Computed values

* NaCu2MnBr6 (C2/c): DFT-r2SCAN mean spins with what they induce (Mn) 3.99 μB